Np2Te5 in #137 / r2SCAN (remark: doubtful: the k-mesh, or the interpolation on it, may be too coarse) / largest on-site spin moment: 3.503 μB